DFT results

MACE-MPA-0 (machine-learned potential) predicts that defect chalcopyrite cadmium gallium telluride has a shear modulus (Hill average) of 15.11 GPa, a Young's modulus (Hill average) of 38.10 GPa, an elastic constant C11 of 37.83 GPa, an elastic constant C12 of 17.13 GPa, an elastic constant C13 of 22.55 GPa and an elastic constant C33 of 39.69 GPa.